Relaxed structures from a DFT study of an O vacancy near the interface of SiO2 on Si(111)

They can include metastable forms and reference structures, such as a clean host or a free molecule. Learned potentials proposed many of the starting structures, and made any amorphous part.

A periodic cell (H12O169Si364, charge +2), relaxed in HSE06:
545
Lattice="11.5491 13.3358 0 -11.5491 13.3358 0 -0.2515 0.7446 30.4363" pbc="T T T"
Si -1.996 16.968 0.548
Si -1.976 3.653 0.584
Si -3.94 13.584 0.622
Si -0.096 0.294 0.705
Si 1.966 3.472 0.749
Si -5.941 10.346 0.696
Si -1.954 10.277 0.687
Si 1.855 10.295 0.747
Si -0.102 13.642 0.71
Si 7.59 13.557 0.749
Si -1.948 23.603 0.731
Si 1.859 23.624 0.739
Si -3.924 6.862 0.842
Si 0.025 6.915 0.75
Si 3.76 6.954 0.751
Si 5.623 10.349 0.771
Si -7.762 13.747 0.776
Si 3.774 13.746 0.814
Si 1.953 16.808 0.784
Si -5.871 16.947 0.831
Si 5.683 16.947 0.849
Si -3.934 20.198 0.838
Si 0.035 20.243 0.755
Si 3.771 20.28 0.751
Si -3.953 9.178 1.347
Si 7.604 9.17 1.386
Si -9.686 12.535 1.443
Si -3.892 15.824 1.402
Si 7.667 15.83 1.423
Si -0.073 2.518 1.454
Si 1.9 5.737 1.488
Si -1.935 5.826 1.511
Si -7.788 9.165 1.533
Si -0.052 9.152 1.506
Si 3.753 9.168 1.549
Si -5.864 12.544 1.486
Si -2.014 12.499 1.457
Si 1.85 12.538 1.459
Si 9.552 12.491 1.498
Si -0.09 15.86 1.464
Si -1.938 19.149 1.475
Si 1.909 19.075 1.506
Si -0.039 22.479 1.518
Si 5.657 12.542 1.575
Si -5.885 19.165 1.582
Si 5.675 19.166 1.594
Si -7.723 15.85 1.759
Si 3.827 15.856 1.779
Si -0.072 2.501 3.829
Si -3.932 9.166 3.751
Si 7.621 9.161 3.781
Si -9.696 12.508 3.816
Si -5.855 12.51 3.844
Si -2.009 12.496 3.818
Si 1.843 12.51 3.829
Si 9.552 12.491 3.85
Si -3.901 15.819 3.79
Si -0.083 15.841 3.836
Si 7.653 15.824 3.809
Si -1.966 19.145 3.836
Si -1.964 5.815 3.86
Si 1.873 5.785 3.853
Si -7.772 9.16 3.876
Si -0.073 9.151 3.853
Si 3.771 9.16 3.89
Si 5.68 12.506 3.913
Si 1.877 19.122 3.866
Si -5.864 19.166 3.914
Si 5.69 19.168 3.925
Si -0.065 22.482 3.863
Si -7.757 15.831 4.047
Si 3.793 15.833 4.066
Si -3.906 4.71 4.619
Si 1.847 8.022 4.622
Si -5.832 8.069 4.638
Si -2.016 8.054 4.602
Si 5.712 8.064 4.642
Si -7.78 11.394 4.63
Si -3.93 11.373 4.593
Si -0.081 11.387 4.606
Si 7.624 11.371 4.616
Si -1.996 14.713 4.617
Si 9.562 14.716 4.624
Si -3.907 18.042 4.599
Si -2.007 21.379 4.604
Si 1.858 21.359 4.629
Si -0.064 24.718 4.615
Si -0.056 4.703 4.652
Si 3.779 4.728 4.725
Si 3.75 11.389 4.659
Si -9.719 14.706 4.665
Si -5.804 14.71 4.668
Si 1.824 14.711 4.67
Si 5.748 14.718 4.694
Si -0.059 18.044 4.653
Si 3.784 18.067 4.739
Si -3.912 4.713 6.975
Si -0.067 4.706 6.999
Si 3.776 4.717 7.05
Si -2.011 8.047 6.971
Si 1.847 8.03 6.972
Si -5.838 8.059 6.993
Si 5.709 8.055 6.994
Si -7.78 11.383 6.991
Si -3.926 11.367 6.958
Si -0.087 11.38 6.964
Si 3.758 11.381 7.011
Si 7.629 11.364 6.975
Si -9.717 14.698 7.019
Si -5.826 14.7 7.012
Si -2.003 14.709 6.976
Si 1.827 14.703 7.023
Si 5.727 14.706 7.032
Si 9.553 14.71 6.983
Si -3.913 18.044 6.957
Si -0.067 18.044 7.001
Si -2.004 21.375 6.973
Si 1.855 21.367 6.979
Si -0.075 24.712 6.971
Si 3.78 18.055 7.063
Si 1.825 10.253 7.75
Si -0.091 0.25 7.79
Si -1.998 3.598 7.761
Si 1.846 3.59 7.789
Si -3.925 6.934 7.777
Si -0.079 6.936 7.757
Si 3.777 6.945 7.774
Si -5.848 10.278 7.772
Si -2.004 10.267 7.761
Si 5.699 10.275 7.772
Si -7.772 13.602 7.786
Si -3.912 13.579 7.768
Si -0.099 13.587 7.786
Si 3.774 13.607 7.788
Si 7.644 13.58 7.776
Si -5.827 16.932 7.756
Si -1.999 16.934 7.753
Si 1.847 16.93 7.794
Si 5.725 16.937 7.777
Si -3.924 20.261 7.766
Si -0.072 20.271 7.765
Si 3.784 20.284 7.785
Si -1.993 23.597 7.763
Si 1.841 23.591 7.752
Si -2.003 3.6 10.108
Si 1.843 3.589 10.133
Si -3.931 6.933 10.141
Si -0.071 6.933 10.114
Si 3.772 6.93 10.115
Si 1.815 10.243 10.1
Si -5.85 10.271 10.13
Si -2.006 10.268 10.125
Si 5.697 10.268 10.125
Si -3.928 13.576 10.116
Si -0.108 13.582 10.14
Si 3.768 13.603 10.149
Si 7.63 13.575 10.124
Si 11.449 13.58 10.144
Si -5.826 16.927 10.097
Si -2.003 16.937 10.101
Si 1.848 16.928 10.14
Si 5.728 16.93 10.118
Si -3.929 20.259 10.128
Si -0.064 20.268 10.122
Si 3.779 20.268 10.128
Si -1.994 23.598 10.127
Si 1.829 23.579 10.104
Si -7.779 13.596 10.152
Si -0.095 2.478 10.889
Si -1.991 5.828 10.886
Si 1.854 5.813 10.901
Si -0.102 9.141 10.934
Si -7.785 9.156 10.879
Si -3.922 9.164 10.916
Si 3.755 9.156 10.862
Si -9.717 12.455 10.889
Si -5.849 12.484 10.935
Si 1.828 12.46 10.873
Si 5.699 12.485 10.92
Si -7.754 15.846 10.882
Si -3.91 15.799 10.875
Si -0.094 15.817 10.883
Si 3.799 15.847 10.896
Si 7.644 15.796 10.89
Si -5.864 19.137 10.894
Si 5.69 19.141 10.915
Si -1.987 19.162 10.886
Si 1.861 19.151 10.915
Si -3.918 22.489 10.892
Si -0.087 22.476 10.941
Si -2.032 12.477 10.953
Si 9.529 12.473 10.954
Si -0.096 2.475 13.231
Si -1.977 5.831 13.232
Si 3.742 9.15 13.196
Si -9.732 12.434 13.236
Si 1.812 12.442 13.213
Si -3.901 15.791 13.22
Si -0.092 15.815 13.223
Si 7.654 15.786 13.237
Si -7.742 15.868 13.226
Si 3.814 15.867 13.243
Si -5.878 19.122 13.248
Si -1.973 19.164 13.234
Si -3.918 22.482 13.244
Si 3.754 22.485 13.216
Si 1.86 5.808 13.258
Si -0.123 9.13 13.306
Si -3.922 9.164 13.277
Si -5.858 12.483 13.3
Si -2.065 12.484 13.322
Si 5.688 12.482 13.279
Si 9.5 12.476 13.324
Si 1.871 19.144 13.275
Si 5.681 19.124 13.272
Si -0.102 22.462 13.317
Si -9.672 14.7 13.832
Si 1.877 14.701 13.832
Si -5.863 8.038 13.943
Si 5.679 8.037 13.904
Si -3.9 18.027 13.906
Si 7.659 18.022 13.925
Si -0.066 4.695 14.014
Si 1.843 8.03 14.018
Si -7.792 11.351 14.026
Si -0.138 11.37 14.045
Si 3.749 11.355 13.996
Si -5.842 14.736 14.02
Si 5.715 14.723 14.033
Si -0.06 18.029 14.019
Si 1.862 21.363 14.049
Si -2.051 8.012 14.136
Si 7.576 11.334 14.118
Si -1.991 14.719 14.1
Si 9.561 14.707 14.12
Si -2.04 21.351 14.122
Si -0.132 24.694 14.079
Si -3.973 11.352 14.182
Si -7.795 18.055 14.161
Si 3.764 18.054 14.182
Si -9.635 14.669 16.112
Si 1.91 14.672 16.114
Si 5.666 8.029 16.215
Si -3.883 17.995 16.215
Si 7.684 17.98 16.235
Si -5.868 8.03 16.257
Si 3.701 11.342 16.337
Si -0.04 4.698 16.359
Si 1.839 8.033 16.364
Si -7.827 11.332 16.372
Si -0.21 11.364 16.397
Si -5.848 14.744 16.365
Si 5.717 14.716 16.383
Si -0.029 18.028 16.367
Si 1.879 21.361 16.403
Si -0.199 24.676 16.445
Si -2.094 7.949 16.536
Si 7.518 11.293 16.511
Si -1.971 14.74 16.489
Si 9.59 14.716 16.517
Si -2.071 21.29 16.521
Si -4.026 11.328 16.601
Si -7.808 18.055 16.602
Si 3.767 18.052 16.626
Si -7.764 13.576 17.022
Si 0.041 13.62 17.04
Si 3.779 13.573 17.021
Si 1.789 3.436 17.143
Si -4.112 6.774 17.146
Si 1.729 10.272 17.053
Si -11.485 13.601 17.055
Si 7.61 13.562 17.148
Si -5.773 16.984 17.134
Si 5.799 16.953 17.14
Si -4.098 20.142 17.091
Si 1.753 23.595 17.103
Si -1.945 3.656 17.227
Si -0.062 6.915 17.162
Si 3.811 7.043 17.23
Si 5.526 10.15 17.2
Si -3.955 13.637 17.171
Si 1.813 16.77 17.151
Si -1.965 17.014 17.203
Si -0.042 20.247 17.15
Si -6.006 10.141 17.273
Si -2.082 10.175 17.312
Si 3.852 20.369 17.305
Si -2.116 23.506 17.315
H -7.813 13.613 18.5
H 3.714 13.591 18.501
O -10.979 13.762 18.629
O 0.494 13.788 18.629
O 1.495 2.984 18.726
O -4.652 6.439 18.696
O 1.599 10.305 18.687
O 1.546 16.299 18.735
O 6.16 17.169 18.747
O -4.611 19.851 18.67
O 1.647 23.623 18.739
O 4.073 7.462 18.844
O 5.227 9.86 18.835
O 7.449 13.548 18.793
O -4.124 13.857 18.8
O -5.438 17.254 18.754
O -1.904 17.269 18.848
O -1.812 3.88 18.867
O -6.303 9.828 18.889
O 4.142 20.756 18.909
O -2.012 10.018 18.968
O -2.198 23.374 18.984
Si 0.167 6.818 19.489
Si -10.34 14.942 19.528
Si 1.163 14.945 19.533
Si 0.157 20.138 19.473
Si 6.57 18.472 19.625
Si -4.977 18.556 19.581
Si 4.455 8.759 19.745
H 1.242 5.871 19.867
Si -6.997 8.7 19.852
H 1.159 19.127 19.879
O -1.329 19.635 20.011
O -1.266 6.229 20.06
O 0.575 8.291 20.108
Si 1.561 9.583 20.113
O 0.611 21.585 20.098
Si 1.629 22.856 20.147
Si -2.019 4.788 20.2
O -3.611 11.693 20.162
Si 8.051 13.193 20.218
Si -3.519 13.299 20.169
O -8.979 14.455 20.248
Si -2.059 18.188 20.171
O 9.576 13.666 20.333
O -1.996 13.779 20.34
O 2.463 14.341 20.287
O -3.61 4.889 20.441
Si -2.662 10.407 20.392
O 3.104 9.231 20.478
O 7.888 11.602 20.539
O -3.653 18.319 20.479
O 3.154 22.495 20.525
Si -2.711 23.62 20.483
O -6.214 18.877 20.613
O 0.151 1.815 20.728
O 0.107 15.255 20.712
O 5.32 18.639 20.657
O -3.55 9.233 21.048
O -6.002 8.464 21.134
O 5.439 8.494 21.063
O -3.56 22.325 21.073
O 1.085 10.681 21.187
O 1.111 23.91 21.247
O 7.279 14.06 21.332
O -4.286 13.902 21.423
Si 10.662 14.139 21.432
Si -0.926 14.248 21.439
O -1.441 4.094 21.523
O -1.518 10.749 21.465
O 4.713 14.5 21.48
O -6.753 14.679 21.523
O -1.441 17.514 21.478
O -1.498 23.834 21.501
Si 3.125 14.696 21.695
Si -8.344 14.793 21.679
Si -4.77 21.706 21.898
Si -4.814 9.11 22.05
Si -0.129 11.316 22.019
O -0.164 12.93 21.976
Si -0.135 24.509 22.048
O -0.202 26.115 21.954
O 2.761 16.206 22.147
O -8.7 16.309 22.149
Si -6.357 19.057 22.187
Si 6.019 14.09 22.276
Si 5.23 18.717 22.265
Si -5.488 14.23 22.399
O -4.937 20.03 22.482
O 1.377 6.834 22.596
O 10.059 15.046 22.641
O -1.548 15.159 22.643
O 1.473 20.155 22.594
O -5.208 10.56 22.654
O 6.665 19.298 22.677
Si -1.078 3.282 22.849
O 3.934 6.548 22.751
O 5.847 12.519 22.829
O -8.903 13.789 22.826
Si -1.109 16.721 22.822
O 4.007 19.652 22.792
O 2.667 13.705 22.903
H 0.568 7.202 22.951
O 5.211 17.252 22.982
O -6.091 17.744 23.026
H 0.758 20.68 22.952
O 0.482 3.421 23.149
O 0.442 16.78 23.155
O -5.875 12.971 23.295
O -4.397 8.295 23.408
O -5.011 15.413 23.38
Si 2.03 3.383 23.492
O 0.062 10.848 23.544
Si 1.988 16.699 23.493
O -4.53 22.016 23.528
Si 2.536 6.361 23.612
O 6.258 14.947 23.609
Si 2.607 19.635 23.626
O 0.003 24.1 23.587
Si -5.462 11.547 23.898
O 2.51 4.813 24.014
Si -4.505 6.792 23.987
Si -5.489 16.727 24.131
O -1.798 17.478 24.066
O 2.464 18.098 24.06
Si -4.516 20.454 24.114
O -1.777 3.911 24.151
Si 6.03 11.912 24.244
Si 5.938 16.448 24.172
Si -9.269 14.041 24.392
Si 2.221 14.037 24.432
O -3.144 19.742 24.543
O -3.147 6.159 24.62
O -9.207 15.633 24.644
O -10.779 13.579 24.665
O 0.728 13.553 24.694
O 2.28 15.618 24.656
O 7.29 17.107 24.72
O -6.704 11.066 24.801
O -4.235 17.417 24.843
O 4.813 11.209 24.898
O -4.179 11.731 24.88
H -1.717 13.092 24.928
H 9.89 13.067 24.913
O 2.325 24.215 24.943
Si -2.906 4.601 25.048
O 2.382 7.134 25.028
Si 0.71 10.573 24.974
O 2.307 10.882 25.031
O 7.391 11.981 24.997
Si -2.839 18.17 25.048
O 5.819 19.893 25.041
O -5.748 20 25.03
O 2.408 20.429 25.033
Si 0.755 23.887 24.986
O 0.602 9.008 25.279
O -8.219 13.254 25.33
O -6.576 16.421 25.276
O 0.634 22.324 25.315
O 3.285 13.294 25.416
O 4.939 16.264 25.416
Si -7.98 11.671 25.578
Si -0.396 26.381 25.65
Si 3.458 11.726 25.722
Si -0.464 13.043 25.673
Si 1.48 7.937 26.108
O -0.003 11.525 26.06
Si 1.51 21.23 26.114
O 0.045 24.865 26.061
Si -3.987 11.987 26.47
O -2.513 4.543 26.614
O -2.373 18.094 26.585
Si 5.771 19.623 26.64
Si 7.619 12.067 26.657
Si -5.796 19.648 26.655
O -3.984 13.561 26.829
O -2.588 11.313 26.926
Si -6.475 16.657 26.88
O 0.369 7.138 26.982
O 8.993 11.324 26.974
O 7.591 13.617 26.988
O -0.553 13.957 26.982
O 11.004 13.958 26.958
Si 5.09 16.651 26.979
O -5.724 18.097 27.037
O 5.876 18.063 27.044
O 0.364 20.444 26.976
O -4.495 7.096 27.135
O -4.475 20.433 27.104
O 2.491 8.619 27.175
O -7.772 11.459 27.168
O 2.497 21.896 27.204
O 4.39 6.86 27.263
O -5.172 11.293 27.284
O 6.363 11.32 27.284
O 3.769 11.51 27.276
O 4.399 20.134 27.279
O -5.644 15.468 27.559
O -7.907 16.707 27.586
O 5.919 15.492 27.721
O -3.105 15.852 27.689
O 3.657 16.736 27.679
O -0.615 3.142 27.793
O -0.898 9.38 27.796
O -0.617 16.494 27.753
O -0.875 22.702 27.815
Si -4.243 14.747 27.894
O -9.958 15.145 27.919
O 1.591 15.16 27.917
Si -2.109 17.094 27.857
Si -2.108 3.726 27.953
O -2.072 7.061 28.048
Si 3.77 8.127 28.035
O -6.638 9.24 28.006
O 4.903 9.274 28.003
Si -6.523 10.847 28.005
Si 3.798 21.416 28.036
Si -0.003 1.665 28.053
Si -0.636 7.793 28.085
Si -2.211 10.285 28.113
Si 5.039 10.871 28.079
Si 7.284 14.753 28.106
Si -0.005 15.023 28.05
O 8.483 15.784 28.06
O -2.066 20.407 28.094
Si -0.607 21.109 28.096
O -3.448 22.598 28.239
Si -2.175 23.6 28.15
Si -3.559 7.648 28.294
O -3.451 9.256 28.284
Si -3.555 20.989 28.295
Si -8.842 16.008 28.701
Si 2.693 16.008 28.742
O -2.304 17.772 29.315
O -2.232 4.522 29.357
O -4.239 14.202 29.407
O -0.426 1.085 29.494
O -0.008 7.617 29.549
O 3.404 7.735 29.534
O -2.035 11.114 29.479
O -6.489 11.347 29.525
O 7.196 14.069 29.548
O -0.43 14.474 29.5
O 3.428 21.028 29.542
O -2.042 24.424 29.514
O 2.003 3.845 29.586
O 5.126 11.36 29.583
O 3.507 14.929 29.646
O -8.013 14.951 29.614
O 1.965 17.164 29.623
O 0.025 20.936 29.555
O -4.239 7.216 29.674
H 1.627 10.994 29.691
O -4.281 20.587 29.655
H 1.612 24.317 29.684
H -6.28 17.703 29.786
H 5.277 17.701 29.804
